First-principles data

MgSnH6 (R-3) was studied in GLLB-SC, where its mean electron effective mass equals 0.34 m_e.

Sn2ZrO4 (P4_2/mbc, No. 135) was studied in r2SCAN, where its mean electron effective mass equals 0.46 m_e.

La2SiO5 (C2/c, No. 15) was studied in r2SCAN, where its mean electron effective mass equals 0.79 m_e.

Within HSE06, InGa3Al3As7 (R3m, No. 160) (-0.75% isotropic strain within the (0001) plane) is found to have a mean electron effective mass of 0.09 m_e.

Within r2SCAN, C16H22O8 (P-1) (at 1 GPa) (remark: doubtful) is found to have a mean electron effective mass of 8.87 m_e.

Cu2HgHfS3Se (Cm, No. 8) was studied in PBEsol, where its mean electron effective mass equals 0.47 m_e.

Within optB88-vdW, C18H12N4 (P-1, No. 2) is found to have a mean electron effective mass of 1.36 m_e.

Within GLLB-SC, Li4Sr4Bi3Sb (I4mm, No. 107) (+1.5% uniaxial deformation along [100]) (remark: doubtful) is found to have a mean electron effective mass of 0.52 m_e.

C24H16 (P21) (at 2 GPa) was studied in HSE06+D3(BJ), where its mean electron effective mass equals 2.18 m_e.

C8H10N2 (P21/c) (at 2 GPa) was studied in TASK (remark: doubtful), where its mean electron effective mass equals 1.55 m_e.

Cd2HfTiO6 (R3, No. 146) (+1.5% uniaxial deformation along [0001]) was studied in N12, where its mean electron effective mass equals 1.25 m_e.

Within r2SCAN+rVV10, CH8N4O4Te (P-1, No. 2) (+2% isotropic strain within the (100) plane) is found to have a mean electron effective mass of 0.99 m_e.

Sr2NI (R-3m, No. 166) was studied in mBJ, where its mean electron effective mass equals 0.56 m_e.

Within r2SCAN, SrMg3PbN4 (Cm, No. 8) (under uniaxial strain of +3% in the [001] direction, other dimensions fixed) is found to have a mean electron effective mass of 0.16 m_e.

Within r2SCAN, Cs6H4ClF (C2/m) is found to have a mean electron effective mass of 0.58 m_e.

Within rVV10, C10H24Cu2N4O8 (P-1) (at 1 GPa) (remark: not the ground state; doubtful: two programs disagree under rVV10) is found to have a mean electron effective mass of 3.12 m_e.

NaSbO3 (Cmcm, No. 63) (under uniaxial strain of +2% in the [010] direction, other dimensions fixed) was studied in optB88-vdW, where its mean electron effective mass equals 0.47 m_e.

Within PBEsol, BaCdNH (P6_3mc, No. 186) is found to have a mean electron effective mass of 0.24 m_e.

Within PBEsol, Cd2Mg4S5Se (P3m1) is found to have a mean electron effective mass of 0.21 m_e.

Ti3Pt3GeSi2 (Imm2, No. 44) was studied in PBEsol (remark: doubtful), where its mean electron effective mass equals 0.52 m_e.

KCa2BiO5 (Immm, No. 71) was studied in mBJ, where its mean electron effective mass equals 0.92 m_e.

Within LDA, PbCO3 (Pmmn) (at 2 GPa) is found to have a mean electron effective mass of 1.30 m_e.

C2H7N3S2 (P-1) (at 2 GPa) was studied in rVV10 (remark: doubtful: the cell isn't fully relaxed), where its mean electron effective mass equals 1.69 m_e.

C6H8N10O10 (P-1, No. 2) (+1% isotropic strain within the (001) plane) was studied in rVV10, where its mean electron effective mass equals 4.01 m_e.